DFT results

Task: estimate the r²SCAN+U result for Bi1 Fe1 O6 Sr2 (P21/c).
Answer: energy separation to the next valence band of the same spin 0.56 eV